Relaxed structures from a DFT study of these cases:
- N on O's site with added H near the interface of amorphous Al2O3 on amorphous InGa3Zn2O8
- N on O's site near the interface of amorphous Al2O3 on amorphous InGa3Zn2O8

They can include metastable forms and reference structures, such as a clean host or a free molecule. Learned potentials proposed many of the starting structures, and made any amorphous part.

A periodic cell (Al52Ga30HIn10NO157Zn20, charge +2), relaxed in r2SCAN:
271
Lattice="11 0 0 0 11 0 0 0 25.3497" pbc="T T T"
Ga 8.28 3.945 0.245
O 7.828 9.386 0.223
O 0.277 9.918 0.333
In 2.471 3.866 0.371
O 5.494 7.088 0.379
Zn 7.433 0.317 0.689
Zn 3.583 0.742 0.755
Ga 5.496 5.218 0.943
Ga 9.545 9.144 0.946
Ga 3.377 7.261 0.964
O 3.632 5.411 1.135
O 8.817 5.562 1.062
O 5.792 3.249 1.206
O 1.488 7.731 1.19
In 10.892 6.221 1.252
O 8.981 2.929 1.616
O 2.949 2.358 1.743
Zn 10.924 2.932 1.722
O 0.325 1.053 1.77
Zn 1.438 9.659 1.946
O 3.217 10.296 1.947
O 8.941 10.598 2.138
O 6.226 0.424 2.231
O 9.804 7.833 2.34
O 0.627 4.569 2.408
Ga 6.027 2.175 2.656
Zn 8.198 6.469 2.735
O 3.924 7.816 2.654
O 5.973 5.606 2.753
O 7.151 8.115 2.952
Ga 10.244 0.445 3.149
Zn 8.706 3.788 3.286
Ga 5.561 7.375 3.33
Ga 2.75 2.123 3.528
In 7.256 10.093 3.507
O 0.33 9.894 3.623
Ga 3.813 10.181 3.639
O 4.614 2.618 3.902
O 7.292 2.566 3.919
Zn 4.754 4.657 3.889
O 0.922 6.847 3.895
Ga 10.627 8.133 3.974
Ga 1.203 4.963 4.123
Zn 2.792 7.244 4.191
O 10.021 1.937 4.255
O 8.67 5.37 4.295
O 2.775 0.552 4.441
O 5.401 9.936 4.505
O 1.702 3.117 4.623
O 3.099 5.335 4.664
O 8.637 10.788 4.944
O 2.942 9.005 4.951
O 5.133 7.362 5.139
Ga 8.318 1.647 5.188
Zn 1.445 10.252 5.185
Ga 5.412 2.564 5.623
O 5.879 4.346 5.629
O 10.049 8.191 5.681
Zn 10.784 2.986 5.836
O 0.512 4.888 5.901
Ga 4.528 8.945 6.006
O 6.636 1.299 6.112
In 7.855 5.079 6.255
Zn 4.824 5.957 6.338
O 8.816 2.983 6.45
In 2.418 4.078 6.571
Zn 10.831 6.576 6.714
In 9.111 9.693 6.745
O 3.986 2.458 6.868
O 1.181 10.49 7.019
O 4.418 10.602 7.014
Zn 2.416 0.973 7.179
O 7.075 9.348 7.213
Ga 6.221 10.954 7.315
O 1.099 2.528 7.36
O 9.223 5.952 7.506
O 6.357 6.188 7.541
O 1.384 7.371 7.554
O 3.696 5.225 7.724
O 4.176 8.226 7.774
O 9.108 0.401 8.012
Ga 1.077 9.04 8.167
In 8.141 2.249 8.432
Ga 4.599 2.088 8.643
O 10.218 9.067 8.556
O 6.226 1.227 8.722
Zn 2.933 6.821 8.685
In 6.221 7.95 8.718
O 7.186 4.083 8.809
Ga 5.549 4.994 8.85
Ga 3.905 9.917 8.788
O 3.32 0.844 9.014
Ga 0.433 2.719 9.097
Zn 8.915 5.094 9.188
O 9.715 3.259 9.449
O 2.216 9.568 9.595
O 4.614 3.536 9.727
O 1.587 4.088 9.729
O 5.52 9.738 9.655
Ga 9.831 10.974 9.732
O 4.931 6.468 9.818
O 0.371 1.042 9.921
Ga 9.474 7.998 9.902
O 7.741 7.504 10.026
O 9.952 6.296 10.413
O 1.95 7.153 10.435
O 8.33 0.954 10.497
Zn 6.496 0.167 10.572
Zn 2.227 0.577 10.619
Ga 3.108 3.731 10.789
In 0.772 5.619 11.042
O 9.835 9.516 10.994
Ga 2.05 8.731 11.533
Ga 4.519 6.679 11.598
In 9.171 2.412 11.74
Zn 7.919 6.266 11.68
N 2.555 2.243 11.801
H 0.744 3.091 11.843
O 10.926 3.645 11.885
O 3.493 5.135 11.948
O 5.306 0.481 12.018
O 8.249 4.385 12.115
O 3.76 8.261 12.117
O 2.229 10.528 12.27
O 6.119 6.755 12.484
Ga 9.881 9.078 12.792
O 10.506 1.016 12.904
O 0.649 8.332 12.871
Zn 4.367 9.934 12.945
O 3.502 2.386 12.967
O 8.537 7.771 12.973
Ga 1.373 1.194 13.149
O 0.749 5.661 13.145
Ga 5.298 1.799 13.227
O 5.872 3.514 13.531
Zn 4.02 4.254 13.613
Ga 6.8 8.039 13.63
O 8.239 2.184 13.687
Al 7.633 3.916 13.714
Al 0.029 4.172 13.655
O 6.309 9.796 13.829
O 1.141 2.942 14.024
Al 0.852 7.077 14.127
O 9.672 9.973 14.388
Ga 9.455 0.956 14.571
O 9.655 4.395 14.711
O 3.393 9.156 14.712
O 7.42 5.392 14.786
O 1.911 0.773 14.935
O 5.34 1.252 15.077
O 4.206 5.63 15.106
O 10.424 7.152 15.133
O 2.159 6.749 15.227
O 5.784 7.472 15.209
Al 3.838 7.512 15.287
Al 6.389 10.792 15.293
Al 8.985 6.099 15.477
Al 2.191 10.163 15.473
O 3.219 3.312 15.616
Al 1.436 2.444 15.709
Al 5.891 5.634 15.694
Al 9.934 8.793 15.701
O 7.999 0.31 15.857
O 10.524 1.914 15.882
Al 2.569 5.039 15.921
O 8.357 7.952 16.011
O 0.646 9.444 16.103
Al 4.74 2.587 16.204
O 0.898 4.242 16.257
Al 9.895 3.546 16.433
O 5.837 3.96 16.516
O 5.781 9.692 16.537
Al 6.734 8.104 16.725
O 8.204 2.787 16.971
O 9.025 5.121 17.01
O 3.949 7.776 17.108
O 2.91 10.41 17.155
O 6.644 6.236 17.27
Al 7.373 4.299 17.39
Al 8.033 1.108 17.454
Al 4.361 9.444 17.533
O 1.623 2.211 17.588
O 4.359 1.787 17.726
O 2.707 5.318 17.669
Al 0.952 9.485 17.855
Al 2.759 0.971 18.177
Al 1.189 4.367 18.183
O 10.481 3.409 18.253
Al 2.93 6.942 18.299
O 10.244 9.02 18.344
O 6.649 0.521 18.392
O 9.489 0.727 18.424
O 1.513 7.954 18.428
Al 0.029 1.705 18.489
O 6.917 8.442 18.478
O 0.164 5.746 18.61
O 1.03 0.059 18.652
Al 9.53 4.996 18.988
Al 7.293 6.738 18.954
O 7.612 4.585 19.124
Al 10.74 7.389 19.105
O 9.012 6.769 19.221
Al 5.266 1.398 19.265
O 4.638 9.531 19.259
Al 9.532 10.252 19.428
Al 6.448 9.87 19.549
O 3.431 0.853 19.813
O 3.638 6.725 19.893
O 1.933 4.177 19.99
O 0.583 1.826 20.213
O 6.078 2.714 20.219
O 6.109 6.257 20.166
O 8.057 10.149 20.287
Al 1.068 0.1 20.547
Al 6.287 4.498 20.511
O 2.14 9.685 20.637
O 5.707 0.278 20.677
O 9.892 4.653 20.72
Al 3.01 5.356 20.799
O 0.204 7.43 20.812
Al 3.866 10.307 20.787
O 10.504 10.327 20.858
Al 5.062 7.404 21.038
Al 1.374 2.989 21.206
O 6.295 8.717 21.219
O 4.447 4.466 21.369
Al 6.69 1.584 21.578
Al 0.149 5.752 21.614
Al 1.771 8.129 21.571
O 1.947 6.223 21.924
O 3.706 8.395 21.86
Al 7.661 9.599 21.919
O 8.357 2.288 21.971
O 7.272 4.78 22.044
Al 8.925 4.11 22.101
O 2.728 2.399 22.246
O 1.055 0.391 22.339
O 0.558 3.97 22.406
Al 4.207 3.26 22.627
O 3.952 10.925 22.58
Al 10.665 10.193 22.657
O 7.103 0.092 22.821
O 5.19 6.643 22.816
O 9.135 9.045 22.757
O 5.679 2.318 22.88
O 9.908 5.92 22.913
Al 2.524 0.815 23.095
O 0.863 8.82 23.077
Al 6.624 5.778 23.352
Al 4.265 8.022 23.491
Al 8.737 1.69 23.61
Al 9.334 7.442 23.554
Al 5.436 10.893 23.566
O 9.315 3.565 23.922
O 7.62 7.127 23.942
O 10.041 0.532 23.974
Al 0.069 4.029 24.066
O 5.506 9.176 24.069
O 4.091 3.484 24.388
O 2.935 7.993 24.617
O 6.613 4.602 24.736
O 2.159 0.585 24.77
Al 5.744 2.608 24.775
Al 1.085 8.405 24.813
O 7.551 1.966 24.909
O 5.185 0.867 25.015
O 0.924 5.217 25.026
O 10.295 7.739 25.018
Al 6.665 8.206 25.021
O 0.592 2.661 25.094
Al 0.449 0.787 25.291

A periodic cell (Al52Ga30HIn10NO157Zn20, charge +5, net moment 1 μB), relaxed in r2SCAN:
271
Lattice="11 0 0 0 11 0 0 0 25.3497" pbc="T T T"
O 7.834 9.374 0.213
Ga 8.279 3.922 0.256
In 2.485 3.851 0.395
O 5.493 7.066 0.358
O 0.283 9.904 0.352
Zn 7.438 0.303 0.697
Zn 3.607 0.734 0.787
Ga 5.51 5.207 0.931
Ga 9.548 9.146 0.932
Ga 3.378 7.23 0.955
O 8.804 5.553 1.052
O 5.82 3.251 1.214
O 3.644 5.389 1.168
In 10.879 6.21 1.224
O 1.496 7.721 1.192
O 8.975 2.928 1.651
O 0.331 1.059 1.782
O 2.958 2.352 1.775
Zn 10.92 2.933 1.751
Zn 1.462 9.618 1.957
O 3.16 10.428 2.11
O 8.927 10.591 2.131
O 6.212 0.436 2.233
O 9.788 7.822 2.314
O 0.614 4.587 2.414
O 3.913 7.841 2.63
Ga 6.025 2.182 2.663
O 5.976 5.615 2.747
Zn 8.173 6.492 2.696
O 7.125 8.133 2.962
Ga 10.233 0.441 3.124
Zn 8.664 3.84 3.276
Ga 5.537 7.377 3.312
In 7.216 10.105 3.496
Ga 2.736 2.125 3.553
O 0.306 9.885 3.609
Zn 4.708 4.671 3.832
Ga 3.784 10.284 3.773
O 4.608 2.627 3.91
O 0.92 6.879 3.933
Ga 10.592 8.128 3.942
O 7.259 2.597 3.964
Ga 1.192 5 4.117
Zn 2.792 7.292 4.168
O 10.038 1.907 4.262
O 8.683 5.424 4.277
O 1.693 3.155 4.617
O 5.391 10.049 4.602
O 2.729 0.635 4.651
O 3.099 5.369 4.671
O 8.572 10.806 4.935
O 2.921 9.042 4.991
O 5.104 7.418 5.128
Ga 8.351 1.676 5.179
Zn 1.329 10.182 5.2
Ga 5.488 2.641 5.587
O 5.885 4.427 5.606
O 10.067 8.237 5.67
Zn 10.822 2.986 5.801
O 0.515 4.907 5.908
Ga 4.52 8.973 6.034
O 6.695 1.411 6.21
In 7.862 5.149 6.215
Zn 4.801 5.988 6.301
O 8.858 3.045 6.42
In 2.434 4.106 6.539
Zn 10.821 6.589 6.649
In 9.012 9.682 6.68
Zn 2.594 0.967 6.81
O 4.034 2.502 6.839
O 1.221 10.552 7.033
O 4.377 10.671 7.055
O 6.986 9.383 7.204
Ga 6.194 0.018 7.294
O 1.156 2.516 7.335
O 9.195 6.07 7.491
O 6.347 6.268 7.506
O 1.317 7.389 7.586
O 3.68 5.27 7.729
O 4.117 8.289 7.804
O 9.038 0.415 7.936
Ga 1.04 9.082 8.095
In 8.107 2.274 8.338
O 10.17 9.141 8.527
Ga 4.559 2.083 8.612
O 7.223 4.125 8.738
Zn 2.873 6.843 8.653
In 6.175 8.017 8.709
O 6.194 1.236 8.761
Ga 5.598 5.049 8.774
Ga 3.855 9.975 8.816
Ga 0.447 2.711 9.017
O 3.27 0.884 9.088
Zn 8.956 5.082 9.093
O 9.728 3.251 9.416
O 4.684 3.576 9.636
O 2.127 9.541 9.607
Ga 9.726 10.856 9.611
O 5.428 9.756 9.745
O 1.57 4.055 9.784
O 5.004 6.496 9.814
Ga 9.514 7.977 9.844
O 0.167 1.095 10.008
O 7.739 7.688 10.008
Zn 1.964 0.473 10.421
O 9.91 6.275 10.387
O 8.313 0.84 10.494
O 1.961 7.013 10.484
Zn 6.4 0.224 10.578
Ga 3.224 3.998 10.602
O 9.945 9.453 10.987
In 0.663 5.498 11.098
In 9.518 2.143 11.536
Ga 4.503 6.822 11.543
Ga 2.008 8.655 11.453
Zn 7.744 6.519 11.58
O 2.775 2.461 11.687
O 3.643 5.198 11.911
H 9.146 4.588 11.987
O 3.758 8.425 12.016
O 10.6 3.763 12.096
O 8.166 4.654 12.1
O 2.146 10.585 12.127
O 5.388 0.664 12.178
O 6.04 6.871 12.532
Ga 9.885 9.011 12.782
O 10.409 0.822 12.949
N 2.79 2.854 12.941
O 0.686 8.291 12.877
Zn 4.522 9.981 12.923
O 8.516 7.774 13.006
Ga 1.178 0.623 13.241
O 0.927 5.544 13.179
Ga 6.187 1.727 13.4
O 8.107 2.066 13.546
O 1.538 2.572 13.512
O 6.028 3.549 13.531
Zn 4.277 4.293 13.499
Ga 6.812 8.045 13.721
Al 7.806 4.009 13.75
Al 0.152 4.082 13.784
O 6.358 9.82 13.908
Al 0.905 7.003 14.11
O 9.736 9.883 14.42
Ga 9.369 0.821 14.584
O 9.533 4.229 14.598
O 3.455 9.104 14.696
O 7.443 5.46 14.797
O 1.902 0.603 14.954
O 5.528 1.256 15.148
O 4.249 5.561 15.087
O 10.454 7.071 15.107
O 2.207 6.722 15.226
O 5.804 7.448 15.267
Al 3.874 7.465 15.303
Al 6.395 10.718 15.434
O 0.942 4.098 15.507
Al 8.963 6.143 15.527
O 10.585 1.925 15.602
Al 1.56 2.314 15.642
O 3.265 3.183 15.568
Al 2.272 10.02 15.567
Al 5.922 5.609 15.725
Al 10.012 8.718 15.734
Al 2.589 4.953 15.786
O 8.044 0.247 15.895
O 8.409 7.921 16.056
Al 4.801 2.549 16.223
O 0.703 9.351 16.154
Al 9.859 3.461 16.342
O 5.884 3.934 16.52
O 5.785 9.605 16.619
Al 6.78 8.049 16.787
O 8.248 2.731 16.945
O 9.078 5.059 16.969
O 3.943 7.67 17.132
O 2.983 10.332 17.198
O 6.701 6.195 17.293
Al 7.414 4.26 17.404
Al 8.055 1.07 17.498
O 1.659 2.129 17.472
O 2.549 5.187 17.559
Al 4.382 9.315 17.631
O 4.389 1.764 17.738
Al 0.972 9.429 17.919
O 10.63 3.375 18.09
Al 2.809 0.921 18.173
Al 2.885 6.813 18.277
O 6.664 0.486 18.386
O 9.549 0.713 18.401
Al 1.222 4.331 18.439
O 1.511 7.876 18.44
O 10.264 8.996 18.382
Al 0.103 1.655 18.471
O 6.952 8.399 18.522
O 1.078 0.034 18.641
O 0.17 5.702 18.644
Al 9.528 4.984 19.013
Al 7.312 6.701 18.999
O 7.667 4.534 19.126
Al 10.751 7.361 19.147
O 9.032 6.736 19.221
Al 5.287 1.358 19.293
O 4.668 9.426 19.335
Al 9.556 10.246 19.453
Al 6.471 9.815 19.615
O 3.462 0.793 19.81
O 3.633 6.621 19.853
O 1.982 4.14 20.075
O 0.652 1.835 20.169
O 6.108 2.676 20.225
O 6.109 6.201 20.161
O 8.084 10.151 20.307
Al 6.293 4.45 20.549
Al 1.112 0.092 20.555
O 2.142 9.65 20.63
O 5.733 0.237 20.687
O 9.939 4.588 20.709
O 0.217 7.395 20.841
Al 3.876 10.245 20.826
Al 3.054 5.338 20.889
O 10.538 10.346 20.863
Al 5.093 7.383 21.034
O 6.358 8.667 21.227
Al 1.395 2.925 21.288
O 4.484 4.425 21.407
Al 6.724 1.549 21.602
Al 1.776 8.115 21.596
Al 0.172 5.72 21.652
O 3.733 8.371 21.836
Al 7.697 9.581 21.949
O 8.384 2.271 21.986
O 7.297 4.763 22.045
O 1.965 6.213 21.966
Al 8.955 4.104 22.125
O 1.085 0.427 22.328
O 2.766 2.371 22.286
O 0.573 3.948 22.435
O 3.967 10.889 22.592
Al 4.24 3.227 22.67
Al 10.689 10.205 22.672
O 7.121 0.067 22.834
O 5.198 6.619 22.797
O 9.178 9.032 22.757
O 5.704 2.278 22.897
O 9.88 5.889 22.886
Al 2.553 0.783 23.132
O 0.898 8.845 23.081
Al 6.636 5.762 23.353
Al 9.34 7.422 23.548
Al 4.279 7.998 23.49
Al 8.767 1.683 23.63
Al 5.454 10.875 23.584
O 9.338 3.543 23.944
O 7.625 7.12 23.93
O 10.075 0.522 23.978
Al 0.091 3.985 24.101
O 5.515 9.155 24.062
O 4.115 3.462 24.419
O 2.942 7.969 24.609
O 6.623 4.582 24.727
O 2.181 0.534 24.799
Al 5.768 2.587 24.795
Al 1.096 8.4 24.815
O 7.572 1.951 24.924
O 5.197 0.847 25.033
O 0.937 5.199 25.027
O 10.316 7.721 24.997
Al 6.672 8.19 25.018
O 0.629 2.634 25.117
Al 0.472 0.768 25.319

A periodic cell (Al52Ga30HIn10NO157Zn20, charge +2), relaxed in r2SCAN:
271
Lattice="11 0 0 0 11 0 0 0 25.3497" pbc="T T T"
Ga 8.263 3.914 0.227
O 7.815 9.374 0.209
O 0.27 9.905 0.318
In 2.457 3.854 0.379
O 5.485 7.081 0.37
Zn 7.426 0.31 0.687
Zn 3.579 0.735 0.76
Ga 5.49 5.215 0.94
Ga 9.536 9.143 0.917
O 8.803 5.541 1.017
Ga 3.376 7.252 0.967
O 3.626 5.402 1.125
O 5.787 3.248 1.2
In 10.873 6.21 1.218
O 1.483 7.724 1.183
O 8.954 2.905 1.61
O 2.934 2.341 1.75
Zn 10.901 2.913 1.706
O 0.297 1.038 1.767
Zn 1.429 9.652 1.928
O 3.177 10.353 2.02
O 8.925 10.592 2.107
O 6.221 0.429 2.234
O 9.78 7.822 2.298
O 0.605 4.559 2.365
Ga 6.02 2.18 2.647
O 5.967 5.615 2.749
Zn 8.159 6.447 2.67
O 3.917 7.818 2.659
O 7.146 8.096 2.976
Ga 10.205 0.442 3.15
Zn 8.724 3.753 3.289
Ga 5.546 7.38 3.37
Ga 2.756 2.103 3.537
In 7.241 10.084 3.487
O 0.315 9.89 3.595
Ga 3.785 10.182 3.696
O 4.612 2.624 3.888
O 7.257 2.582 3.945
Zn 4.742 4.674 3.89
O 0.9 6.843 3.878
Ga 10.604 8.124 3.918
Ga 1.168 4.948 4.078
O 9.994 1.961 4.244
O 8.698 5.379 4.228
Zn 2.775 7.23 4.189
O 5.393 9.86 4.482
O 2.779 0.57 4.559
O 1.668 3.102 4.58
O 3.058 5.315 4.587
O 8.67 10.792 4.869
O 2.929 8.984 4.978
Ga 8.311 1.64 5.196
O 5.117 7.301 5.184
Zn 1.38 10.18 5.179
Ga 5.503 2.577 5.569
O 5.902 4.379 5.62
O 10.081 8.232 5.638
Zn 10.775 2.973 5.864
O 0.468 4.878 5.851
Ga 4.542 8.91 6.018
O 6.637 1.23 6.069
In 7.891 5.118 6.167
O 8.774 3.022 6.425
In 2.414 4.081 6.482
Zn 4.823 5.914 6.45
Zn 10.853 6.596 6.626
In 9.083 9.69 6.677
O 4.052 2.492 6.789
Zn 2.604 0.957 6.887
O 1.223 10.548 7.001
O 4.429 10.605 6.973
O 7.065 9.339 7.141
O 1.199 2.491 7.297
O 9.2 6.082 7.411
Ga 6.235 10.958 7.378
O 1.331 7.435 7.531
O 6.405 6.15 7.583
O 3.495 5.32 7.662
O 4.18 8.231 7.811
O 9.118 0.434 7.892
Ga 1.093 9.106 8.123
In 8.25 2.307 8.468
O 10.228 9.166 8.549
Ga 4.613 2.123 8.57
O 6.286 1.335 8.692
Zn 2.828 6.83 8.677
In 6.241 7.988 8.695
Ga 3.902 9.963 8.755
O 3.319 0.885 8.933
Ga 0.601 2.708 9.042
Ga 5.865 5.043 9.019
O 7.428 4.137 9.072
Zn 9.136 5.143 9.068
O 9.933 3.351 9.158
O 4.718 3.653 9.525
O 5.599 9.88 9.485
O 2.223 9.576 9.583
Ga 9.883 10.913 9.565
O 1.68 4.046 9.829
O 5.104 6.483 9.894
Ga 9.563 8.068 9.941
O 0.329 1.096 10.007
O 7.79 7.733 10.018
O 8.46 0.94 10.421
O 9.982 6.346 10.382
Zn 6.562 0.251 10.541
Zn 2.214 0.558 10.543
O 1.922 7.103 10.46
Ga 3.313 3.875 10.685
O 10.004 9.564 11.004
In 0.737 5.519 11.076
O 3.217 2.176 11.376
Ga 2.056 8.717 11.525
Zn 7.866 6.564 11.638
Ga 4.588 6.71 11.649
In 9.703 1.922 11.784
O 10.53 3.8 11.899
H 9.037 4.458 11.896
O 5.46 0.402 12.043
O 3.627 5.131 11.968
O 3.785 8.297 12.049
O 8.116 4.693 12.168
O 2.317 10.573 12.208
O 6.151 6.894 12.561
Ga 10.005 9.227 12.842
N 3.335 2.193 12.879
O 0.714 8.341 12.923
Zn 4.47 9.888 12.93
O 10.78 0.659 13.043
O 8.602 7.927 12.964
Ga 5.185 1.712 13.249
O 0.843 5.585 13.179
Ga 1.682 1.14 13.298
O 5.93 3.392 13.496
O 8.515 2.187 13.585
Zn 3.953 4.06 13.601
Al 10.988 4.109 13.587
Al 7.667 3.846 13.702
Ga 6.903 8.093 13.751
O 6.317 9.804 13.925
O 1.022 2.825 14.016
Al 0.863 7.03 14.14
O 9.645 9.947 14.514
Ga 9.515 0.893 14.679
O 9.667 4.386 14.726
O 3.416 9.12 14.719
O 7.412 5.309 14.819
O 1.982 0.744 15.118
O 5.309 1.222 15.131
O 4.197 5.584 15.067
O 10.424 7.103 15.138
O 5.786 7.435 15.247
O 2.159 6.736 15.267
Al 3.85 7.473 15.3
Al 6.37 10.793 15.375
Al 8.987 6.039 15.477
Al 2.227 10.094 15.537
O 3.194 3.274 15.585
Al 1.404 2.429 15.744
Al 5.873 5.588 15.684
Al 9.95 8.723 15.767
O 7.979 0.347 15.887
Al 2.564 5.019 15.91
O 10.535 1.876 15.975
O 8.336 7.898 15.998
O 0.678 9.377 16.124
Al 4.713 2.56 16.229
O 0.893 4.208 16.261
Al 9.896 3.542 16.45
O 5.804 3.93 16.54
O 5.78 9.654 16.594
Al 6.725 8.05 16.755
O 8.196 2.788 16.979
O 9.031 5.107 17.031
O 3.954 7.724 17.13
O 2.904 10.328 17.234
O 6.639 6.188 17.286
Al 7.356 4.299 17.392
Al 8.016 1.118 17.491
O 1.627 2.231 17.643
Al 4.367 9.38 17.587
O 4.33 1.761 17.748
O 2.717 5.265 17.665
Al 0.983 9.454 17.876
Al 2.741 0.944 18.197
Al 1.205 4.311 18.195
O 10.467 3.389 18.269
Al 2.922 6.886 18.305
O 10.246 8.988 18.321
O 6.63 0.505 18.406
O 9.47 0.709 18.446
O 1.512 7.911 18.449
Al 0.01 1.686 18.494
O 6.927 8.398 18.503
O 1.011 0.048 18.646
O 0.182 5.705 18.622
Al 9.538 4.964 18.992
Al 7.301 6.689 18.973
O 7.605 4.568 19.135
Al 10.749 7.35 19.104
O 9.023 6.738 19.223
Al 5.244 1.366 19.284
O 4.646 9.466 19.308
Al 9.53 10.218 19.422
Al 6.449 9.834 19.574
O 3.422 0.802 19.829
O 3.634 6.692 19.901
O 1.942 4.149 20.004
O 0.569 1.803 20.222
O 6.059 2.692 20.222
O 6.103 6.235 20.178
O 8.06 10.124 20.293
Al 1.06 0.081 20.549
Al 6.274 4.474 20.516
O 2.118 9.653 20.625
O 5.707 0.251 20.694
O 9.887 4.625 20.727
Al 3.008 5.332 20.817
O 0.189 7.402 20.817
Al 3.848 10.254 20.812
O 10.502 10.297 20.853
Al 5.058 7.393 21.032
Al 1.368 2.964 21.211
O 6.306 8.691 21.24
O 4.444 4.442 21.386
Al 6.682 1.566 21.573
Al 0.143 5.725 21.618
Al 1.753 8.103 21.565
O 3.706 8.396 21.849
O 1.942 6.211 21.93
Al 7.666 9.583 21.93
O 8.344 2.268 21.959
O 7.259 4.757 22.047
Al 8.911 4.085 22.101
O 2.719 2.37 22.249
O 1.05 0.363 22.342
O 0.565 3.955 22.407
Al 4.195 3.23 22.633
O 3.942 10.902 22.592
Al 10.662 10.168 22.655
O 7.119 0.083 22.834
O 5.171 6.633 22.812
O 9.138 9.024 22.76
O 5.664 2.28 22.883
O 9.902 5.893 22.917
Al 2.514 0.793 23.104
O 0.863 8.8 23.071
Al 6.606 5.765 23.344
Al 9.326 7.417 23.547
Al 4.259 8.02 23.485
Al 8.712 1.651 23.595
Al 5.436 10.892 23.565
O 9.306 3.537 23.911
O 7.608 7.112 23.929
O 10.03 0.511 23.967
Al 0.057 4.013 24.059
O 5.502 9.171 24.06
O 4.074 3.454 24.392
O 2.936 7.994 24.619
O 6.591 4.588 24.724
O 2.151 0.566 24.78
Al 5.73 2.597 24.777
Al 1.085 8.391 24.804
O 7.539 1.958 24.902
O 5.182 0.851 25.025
O 0.921 5.204 25.009
O 10.293 7.726 25.002
Al 6.656 8.194 25.006
O 0.583 2.645 25.088
Al 0.436 0.774 25.288
